DFT results

Cu (Fm-3m), under a constant hydrostatic pressure of 4 GPa, in tension along [100], other stresses relaxed, stress and strain counted from the hydrostatic state by DFT (PBEsol) (remark: past the first instability in r2SCAN) → true stress σ at a tensile strain of 25% 28.6 GPa, true stress σ at a tensile strain of 27.5% 30.2 GPa, true stress σ at a tensile strain of 30% 31.5 GPa, true stress σ at a tensile strain of 32.5% 32.5 GPa, true stress σ at a tensile strain of 35% 33.1 GPa, true stress σ at a tensile strain of 37.5% 33.4 GPa
CoSi2 (Fm-3m), cubic fluorite phase, [111] tensile loading, zero lateral and shear stresses by r2SCAN meta-GGA → true stress σ at a tensile strain of 1% 2.49 GPa, true stress σ at a tensile strain of 2.5% 5.93 GPa, true stress σ at a tensile strain of 5% 10.6 GPa, true stress σ at a tensile strain of 7.5% 13.1 GPa, true stress σ at a tensile strain of 8.8% 13.4 GPa
TaN (Fm-3m), in tension along [111], other stresses relaxed by RPBE (remark: in r2SCAN the structure is unstable, or nearly so, even before it's strained) → true stress σ at a tensile strain of 30% 63.2 GPa, true stress σ at a tensile strain of 32.5% 69.4 GPa, true stress σ at a tensile strain of 35% 75.1 GPa, true stress σ at a tensile strain of 37.5% 80.1 GPa, true stress σ at a tensile strain of 40% 84.2 GPa, true stress σ at a tensile strain of 42.5% 87.4 GPa